compound & space group & theory & remark & result \\
\hline
P-31m Ta2N(0001) on P63/m LaBr3(10-10) & - & r²SCAN+rVV10 with HSE06 band edges & this method failed a lab check: a barrier's change between two metals on one substrate & Schottky barrier height for electrons 1.53 eV; Schottky barrier height for holes 2.87 eV \\
film of cubic KNiF$_3$(100) on cubic SrTiO$_3$(100) & - & r²SCAN+rVV10 & - & work of separation W$_{sep}$ 2.33 J/m^2; shortest interfacial contact distance 1.95 Å; interface dipole potential step ΔV 1.29 eV \\
Al$_2$ZnHf$_6$ & I4/mmm & DFT (r2SCAN) & - & elastic shear modulus 55 GPa; Young modulus 143 GPa \\
film of cubic MgSe(100) on rhombohedral RbTmS$_2$(10$\bar{1}$1) & - & r²SCAN+rVV10 & - & work of separation W$_{sep}$ 0.353 J/m^2; shortest interfacial contact distance 2.53 Å; interface dipole potential step ΔV 1.66 eV \\
In$_2$Mg$_3$BiPbTlO$_{12}$ & R3 & DFT (r2SCAN) & - & E$_{form}$ -1.76 eV atom⁻¹ \\
B2 AlCo & - & DFT (r2SCAN) & - & max. atomic moment 0.59 μB; magnetization 0.00 T; Fermi-level spin polarization magnitude 0.00 %; min(E$_{non}$-FM) − E$_{FM}$ -21 meV per magnetic atom \\
Pt$_2$Ge/BeTe(001) & - & r²SCAN with HSE06 band edges & this method failed a lab check: a barrier's change between two contacts on one III–V crystal; this method failed a lab check: a barrier's change between two nitrides or other such compounds on Si or Ge & Schottky barrier height for electrons 1.97 eV; Schottky barrier height for holes 0.443 eV \\
film of monoclinic HgCdO$_2$(100) on cubic CdTe(110) & - & r²SCAN+rVV10 & - & work of separation W$_{sep}$ 0.694 J/m^2; shortest interfacial contact distance 2.29 Å; interface dipole potential step ΔV -0.348 eV \\
a-SiO$_2$/a-HfO$_2$ (oxide layer: 75% Zr + 25% Gd) & - & DFT (r2SCAN) & a learned potential made the glass & ΔV$_{th}$ -0.094 V; thickness increase 2.65 Å; excess energy per cation over the crystalline oxide 0.219 eV \\
film of β-TeO$_3$(0001) on α-SeO$_2$(100) & - & r²SCAN+rVV10 & - & work of separation W$_{sep}$ 0.702 J/m^2; shortest interfacial contact distance 1.99 Å; interface dipole potential step ΔV 0.0624 eV \\
Bi$_{0.5}$Y$_{0.5}$ScO$_3$/BiGaO$_3$ heterojunction on SrTiO$_3$(001) & - & a dielectric-dependent hybrid with spin–orbit coupling & this method failed a lab check: barrier for electrons & E$_c$(second layer) - E$_c$(first layer) -0.976 eV \\
amorphous P2Si2O9 on GaN & - & DFT (r2SCAN) & a learned potential made the glass & ρ (insulator) 2.06 g/cm³; insulator's high-frequency relative permittivity ε$_∞$ 2.04 \\
cubic SrTiO$_3$(110)/orthorhombic Sb$_2$S$_3$(100) & - & r²SCAN+rVV10 with HSE06 band edges & - & E$_v$(film) - E$_v$(substrate) -1.16 eV; E$_c$(film) - E$_c$(substrate) 0.387 eV \\
film of cubic BaSnO$_3$(110) on monoclinic ScNbO$_4$(110) & - & r²SCAN+rVV10 & - & work of separation W$_{sep}$ 1.68 J/m^2; shortest interfacial contact distance 1.90 Å; interface dipole potential step ΔV -0.248 eV \\
monolayer phosphorene on an Au(111) electrode & - & r²SCAN+rVV10 with HSE06 band edges & this method failed a lab check: a barrier's change between two contacts, against spectra & Schottky barrier height for electrons 0.592 eV; Schottky barrier height for holes 0.926 eV \\
film of cubic K$_2$PdCl$_6$(111) on cubic Ge(111) & - & r²SCAN+rVV10 & - & work of separation W$_{sep}$ 1.06 J/m^2; shortest interfacial contact distance 2.28 Å; interface dipole potential step ΔV 1.28 eV \\
PdSi/InGaAs$_2$(001) & - & r²SCAN with HSE06 band edges & this method failed a lab check: a barrier's change between two contacts on one III–V crystal; this method failed a lab check: a barrier's change between two nitrides or other such compounds on Si or Ge & Schottky barrier height for electrons 0.0178 eV; Schottky barrier height for holes 0.501 eV \\
cubic AgBr(100)/orthorhombic Te$_2$SO$_7$(010) & - & r²SCAN+rVV10 with HSE06 band edges & - & E$_v$(film) - E$_v$(substrate) 3.47 eV; E$_c$(film) - E$_c$(substrate) 0.584 eV \\
P212121 KAs(001) on F-43m GaN(100) & - & r²SCAN+rVV10 & - & work of separation W$_{sep}$ 1.53 J/m^2; shortest interfacial contact distance 2.47 Å; interface dipole potential step ΔV -3.14 eV \\
orthorhombic Pb$_2$OClF(111)/monoclinic Ga$_2$O$_3$(100) & - & r²SCAN+rVV10 with HSE06 band edges & - & E$_v$(film) - E$_v$(substrate) 1.26 eV; E$_c$(film) - E$_c$(substrate) 0.433 eV \\
cubic AlAs(110)/rhombohedral ZnSnF$_6$(01$\bar{1}$2) & - & r²SCAN+rVV10 with HSE06 band edges & - & E$_v$(film) - E$_v$(substrate) 4.72 eV; E$_c$(film) - E$_c$(substrate) 0.374 eV \\
TaN/CdZnTe$_2$(110) & - & r²SCAN with HSE06 band edges & this method failed a lab check: a barrier's change between two contacts on one III–V crystal; this method failed a lab check: a barrier's change between two nitrides or other such compounds on Si or Ge & Schottky barrier height for electrons 0.643 eV; Schottky barrier height for holes 0.833 eV \\
rock-salt MgO(100)/tetragonal LaOBr(001) & - & r²SCAN+rVV10 with HSE06 band edges & - & E$_v$(film) - E$_v$(substrate) 1.60 eV; E$_c$(film) - E$_c$(substrate) 3.27 eV \\
Ga$_{0.5625}$In$_{0.4375}$As/AlSb$_{0.3125}$As$_{0.6875}$ heterojunction on In$_{0.375}$Al$_{0.625}$As(001) & - & HSE06 with spin–orbit coupling & - & E$_c$(second layer) - E$_c$(first layer) 0.729 eV; E$_v$(first layer) - E$_v$(second layer) 0.150 eV; theoretical energy gap of the first layer 0.719 eV; theoretical energy gap of the second layer 1.60 eV \\
film of hexagonal Al$_5$C$_3$N(0001) on hexagonal ZnO(0001)A & - & r²SCAN+rVV10 & - & work of separation W$_{sep}$ 2.28 J/m^2; shortest interfacial contact distance 1.96 Å; interface dipole potential step ΔV -0.00568 eV \\
Hf3Zr3BeGe2 & P-62m & DFT (r2SCAN) & - & magnetization M 0.00 μ_B/atom \\
Pm-3m ScF3(110) on I41/amd TiO2(112) & - & r²SCAN+rVV10 & - & work of separation W$_{sep}$ 1.44 J/m^2; shortest interfacial contact distance 1.95 Å; interface dipole potential step ΔV 0.890 eV \\
V16Zn5Ga3C6 & P-6m2 & DFT (r2SCAN) & the magnetic order is undecided & max. atomic moment 0.58 μB; magnetization 0.01 T; Fermi-level spin polarization magnitude 2 %; min(E$_{non}$-FM) − E$_{FM}$ -3.2 meV per magnetic atom \\
trigonal CaMg$_2$Sb$_2$(10$\bar{1}$1)/hexagonal InN(10$\bar{1}$0) & - & r²SCAN+rVV10 with HSE06 band edges & - & E$_v$(film) - E$_v$(substrate) 1.23 eV; E$_c$(film) - E$_c$(substrate) 1.72 eV \\
Nb in Cu at 550 K & - & DFT (r2SCAN) & - & GB segregation free energy -0.714 eV; GB segregation energy at the energetically preferred site -0.826 eV; excess volume per solute atom 8.15 Å^3 \\
Ir$_2$ErLa (110) surface & P4/mmm & DFT (PBEsol) & - & surface energy 1.19 J/m^2 \\
cuprite Cu$_2$O(110)/cubic Si(110), fit 2 & - & r²SCAN+rVV10 with HSE06 band edges & - & E$_v$(film) - E$_v$(substrate) -0.654 eV; E$_c$(film) - E$_c$(substrate) 0.182 eV \\